crystal  space group  functional  incompressibility [GPa]
CaCo3As8O16  No. 117  r2SCAN+U  61